First-principles data

formula, symmetry, case, theory, remark, result
Rh(100): CHCCHC* → 2 CHC*, -, -, harmonic transition-state theory on optB88-vdW//rev-vdW-DF2, the same calculation in rev-vdW-DF2 missed its lab check on barriers, log10(k_f/s⁻¹) at 200 °C 3.4; log10(k_f/s⁻¹) at 300 °C 5.2; log10(k_f/s⁻¹) at 400 °C 6.5; log10 of the backward rate constant in site⁻¹ s⁻¹ at 300 °C and unit coverages 2.0
"clean InN(0001̄) 2x2, In adatom model", -, "reaction Ga(CH3)3(g) → Ga(CH3)2* + CH3* (dissociative adsorption; Ga(CH3)2 goes to the N rest atom and CH3 to the In adatom) at an adatom and the nearest rest atom (bare In and bare N), in-plane supercell area 1.30 nm²", HSE06-D3(BJ)//r2SCAN+rVV10, r2SCAN+rVV10 missed its lab check on barriers, "surface reaction barrier from the adsorbed reactant, E_act 0.01 eV; relative energy of the transition state (zero = separated reactants) -2.60 eV; activation energy of the reverse reaction 1.03 eV"
F in-diffusion at Si/Ti-terminated Ti₅Si₃(0001), -, "4.2 at./nm² of adsorbed F (2 per simulation cell), surface-to-subsurface migration of the weakest-bound atom between its most stable sites, final depth up to 2.15 Å, others as surface spectators", rev-vdW-DF2, not checked against measurements; the saddle leads to a state with another adatom moved, overall classical barrier height (ZPE excluded) 1.59 eV; ZPE-corrected barrier minus uncorrected barrier 0 eV; frequency factor at 300 °C 1.7e+12 s⁻¹
GaAs (F-43m) with Hf on 1.56% of the Ga sites (3.4×10²⁰ cm⁻³), -, "periodic array of neutral dopants, at the undoped r2SCAN lattice, no spin-orbit coupling", LAK on r2SCAN geometries, not checked against measurements, position of the L conduction-band minimum relative to E_c before doping 0.271 eV; shift of the L-point conduction band valley relative to E_C after doping -0.012 eV
amorphous SrTiO3, -, "reaction Ti-O + NH3 → Ti-NH2 + H-O of one molecule with one Ti-O bond, at one 1.78 Å bond picked as typical, with the attacked Ti bonded to 4 O, and the leaving O to 1 Ti and 3 Sr at angles of 99°, 108° and 133° to the bond", PBE0-D3(BJ) on r2SCAN+rVV10 geometries, the same calculation in r2SCAN+rVV10 missed its lab check on reaction energies; a learned potential made the glass; other bonds change too; the search is unsure in glasses with a metal; the attacked bond doesn't fully break, "ΔE_rxn (vs. free molecule + empty glass, negative = favourable) 1.37 eV"
a-In–Ga–Zn–O with cation ratio In:Ga:Zn = 3:2:1, -, "H atom (neighbours Ga at 1.53 Å (which has 3 O), In at 2.32 Å (6 O); nearest O at 2.26 and 2.78 Å) at interstitial H (charge -1; as H on metal; nearest metals Ga at 1.5 Å, In at 2.3 Å, Ga at 3.4 Å, Ga at 3.7 Å and Zn at 3.8 Å)", LAK on r2SCAN geometries, "such values missed their lab check, which had only other elements; a learned potential made the glass; usually not the lowest form at this charge; includes a lasting rearrangement of the glass", ²H QCC (C_Q) 0.091 MHz; quadrupolar asymmetry 0.11
a-In–Ga–Zn–O with cation ratio In:Ga:Zn = 2:3:1, -, "O atom (bonded to 1 In, 1 Ga and 1 Zn; 2.75 Å from the defect) at an O vacancy with one H 2.5 Å away (charge -1; as H on metal; the missing O was bonded to 2 In, 1 Ga and 1 Zn; the metals nearest to the vacant site are In at 1.6 Å, Ga at 1.7 Å, Zn at 2.3 Å, In at 2.6 Å and In at 3.5 Å)", r2SCAN meta-GGA, "not checked against measurements; a learned potential made the glass; metals trap two of the electrons, and in HSE06 such forms are almost never as stable as charge +1; without the cell's charged background, about 0.2 eV higher per unit of positive charge; with the core hole its sign may differ", "initial-state oxygen 1s core-electron binding energy minus its mean value in the film without defects 0.04 eV; O 1s BE shift (initial state only, same atom, defective minus pristine) -0.12 eV"
magnesium oxide, -, "palladium atom occupying a magnesium lattice site, q = +2, defect density 1×10²⁰ cm⁻³, without phonon-carrier scattering", PBEsol (partly with r2SCAN force constants) + T-matrix and Boltzmann transport, the same calculation in r2SCAN missed its lab check on dopants that give free carriers; the defect's scattering is probably a little low, lattice thermal conductivity κ_L at room temperature including only the force-constant perturbation of the defect 47.0 W/mK
single Cl atom inserted into amorphous Ta₅₀C₂₅N₂₅, -, "in one simulation cell, at the energetically most favorable site, 2.49, 2.53 and 3.08 Å from neighboring Ta atoms", r2SCAN meta-GGA, "a most stable site has a host atom moved to another place, and a lower one may have been missed; a learned potential made the glass", "Cl vibrational frequency (frozen host, lowest of three modes) 174 1/cm; vibrational wavenumber of Cl in the frozen host (intermediate of three modes) 244 1/cm; ν_max of the three Cl modes (host fixed) 277 1/cm"
clean Al(111), -, "band of the antisymmetric N-C stretch of CH3 bonded to N (mixed with the rock of CH3 bonded to N; the lower in wavenumber of 2 such; one mode per cell) at the reacting site after the step SiMe3* → SiMe2* + Me* (earlier: SiMe3(NMe2) dissociates at its bond to NMe2), 1.1 nm² per periodic cell", DFT (PBEsol), not checked against measurements; the product may have lower forms, infrared intensity per cell for polarization perpendicular to the surface 0.0 km/mol
magnesium fluoride, P4₂/mnm, "rutile-type, [100] uniaxial tension, all other stress components relaxed", r2SCAN meta-GGA, -, Young's modulus E in the linear elastic regime 78 GPa
amorphous oxide of In and Ga in the atomic ratio 1:5, -, "O atom (bonded to 3 Ga; 3.93 Å from the defect) at interstitial H (charge -1; as a hydroxyl; nearest metals Ga at 2.6 Å, In at 2.7 Å, Ga at 2.8 Å, Ga at 2.9 Å and Ga at 3.2 Å)", r2SCAN meta-GGA, "such values missed their lab check; a learned potential made the glass; metals trap two of the electrons, and in HSE06 such forms are almost never as stable as charge +1; includes a lasting rearrangement of the glass", NQCC C_Q for ¹⁷O 5.65 MHz; quadrupolar asymmetry 0.38